Computed values

1. PbFCl-type CaFBr in P4/nmm, neutral O interstitial, 24-atom cell, from the pure elements: DFT-PBEsol formation energy 0.53 eV
2. Zn2HgCdSe4 in Pm, #6: DFT-PBEsol formation energy -0.50 eV/atom
3. AlB2N3(11-20) surface in P3m1, #156, slab thickness = 8.2 Å: DFT-PBEsol calculated smallest direct gap 2.453 eV
4. PtPdSi2 in P21/m: DFT-PBE shortest distance between two atoms 2.443 Å
5. Co2PBr in P-6m2: PET-OMat-S (machine-learned potential) elastic constant C44 7.79 GPa
6. demicheleite-(Br) (BiSBr), point defect Br_S⁰, 24-atom simulation cell: r²SCAN+D3(BJ) calculated widest gap near the Fermi level 2.185 eV, calculated gap between filled and empty levels 0.000 eV [measured: undoped BiSBr (SbSI type, Pnma): band gap = 1.88 eV]
7. Bi2NiPd in P-3m1, #164: DFT-PBEsol (remark: without LO-TO splitting) highest zone-center phonon 194 cm-1
8. ZrHfCd2O6 in R3, #146: MACE-MPA-0 (machine-learned potential) transverse speed of sound in a polycrystal 2.222 km/s, elastic Debye temperature 311.6 K
9. Pt2SnS6 in P-31m, #162, 2D sheet, number of layers: 1: optB88-vdW ionization potential 6.65 eV
10. Si3H, sheet, with F for the outermost H: DFT-PBE ionization potential 6.63 eV
11. WMoSi4 in Cmme, (110) surface, 7.9 Å film: DFT-PBE surface energy 2.41 J/m2
12. ordered Hf0.5Ti0.5O2 in P21212, #18, point defect Zr_Hf, site fraction 1/4: DFT-PBEsol (remark: doubtful: two programs disagree under PBEsol) substitution energy 0.43 eV
13. FeTiSb4(100) surface in I422, #97, slab thickness = 13.3 Å: SevenNet-l3i5 (machine-learned potential) surface energy 0.18 J/m2
14. ordered WGe0.75Si1.25 in Amm2, #38: DFT-PBEsol density of states within about 0.4 eV of the Fermi level 0.188 states/eV per atom
15. hexagonal La2O3 in P-3m1, (11-20) surface, 9.8 Å film: DFT-PBE calculated band gap 2.63 eV [measured: bulk La2O3 (P-3m1): band gap = 5.4 eV]
16. Ga3NPAs(11-20) surface in P3m1, #156, slab thickness = 5.6 Å: DFT-PBE ionization potential 5.19 eV
17. ZnMg2(101) surface in I4/mmm, #139, slab thickness = 6.2 Å: DFT-PBE work function 3.56 eV
18. ordered Mg0.25Zn0.75O in P3m1, #156, point defect Cu_Mg, site fraction 1/4: r²SCAN+D4 net spin moment of the cell 1 μB, largest spin moment on one atom 0.683 μB
19. monoclinic NaOH(010) surface in P21/m, #11, slab thickness = 5.1 Å: PBE+D3 (remark: doubtful: it includes the strain energy of another functional's geometry) surface energy 0.74 J/m2
20. Ga2Al4TeSe5, 2D sheet: DFT-PBEsol lattice constant a 3.797 Å, lattice constant b 10.01 Å, mean distance to the nearest neighbour 2.471 Å, height between the outermost atoms 5.128 Å, mean distance from Al to its 4 nearest neighbours 2.508 Å
21. MoTi(100) surface in Cmmm, #65, slab thickness = 11.1 Å: LDA (VWN) density of states within about 0.2 eV of the Fermi level 1.370 states/eV per atom
22. VTiCN in R3m, Fe substituting for Ti, 1 in 7: DFT-PBEsol density of states within about 0.4 eV of the Fermi level 0.473 states/eV per atom, spin polarisation near the Fermi level 1.57 %, largest spin moment on one atom 1.942 μB
23. MgCd2O3 in P3m1, (11-20) surface, 6.9 Å film: DFT-PBE ionization potential 5.64 eV
24. ordered Sc0.75In0.25N in Pmmm, #47, point defect V_In⁰, 32-atom supercell, elemental reference states: DFT-r2SCAN (remark: doubtful: it includes the strain energy of another functional's geometry) formation energy 5.02 eV